r²SCAN run on YbCuAl (space group P-62m) finished: reflectance trough wavelength = 420 nm, minimum reflectance of the dip = 46 %
r²SCAN run on Au2ScO4 (space group C2/c) finished: 44 component of the elastic stiffness tensor in Voigt notation = 23.5 GPa, 55 component of the elastic stiffness tensor in Voigt notation = 64.9 GPa, 66 component of the elastic stiffness tensor in Voigt notation = 62.9 GPa, 15 component of the elastic stiffness tensor in Voigt notation = -30.1 GPa, 25 component of the elastic stiffness tensor in Voigt notation = 3.1 GPa, 35 component of the elastic stiffness tensor in Voigt notation = 3.3 GPa
r²SCAN run on monoclinic ZrNb3Mn8 (space group Cm) finished: magnetic moment = 0.00 Bohr magnetons per atom
r²SCAN run on orthorhombic lithium niobate (space group Pnma) finished: hole mass along the b-axis = 1.6 m₀, effective mass of holes in the a direction = 4.9 m₀, effective mass of holes in the c direction = 7.4 m₀
r²SCAN run on monoclinic La4MgAl (space group C2/m) finished: unsigned quadrupole coupling constant (QCC) of Al = 1.55 MHz, Al NQR frequency ν_NQR (highest line) = 0.456 MHz
r²SCAN run on orthorhombic barium monosilicide (space group Cmcm) finished: cell volume per atom = 31.6 A^3/atom
r²SCAN run on orthorhombic Ti4AlN2 (space group Cmcm) finished: 11 component of the elastic stiffness tensor in Voigt notation = 331 GPa, 12 component of the elastic stiffness tensor in Voigt notation = 117 GPa, 13 component of the elastic stiffness tensor in Voigt notation = 115 GPa, 22 component of the elastic stiffness tensor in Voigt notation = 301 GPa, 23 component of the elastic stiffness tensor in Voigt notation = 127 GPa, 33 component of the elastic stiffness tensor in Voigt notation = 312 GPa
r2SCAN+rVV10 run on Ca2EuAsCl3 (space group P4/mmm) finished: average Bader charge of Ca = 1.51 e, average Bader charge of Eu = 1.47 e, average Bader charge of As = -1.96 e, average Bader charge of Cl = -0.85 e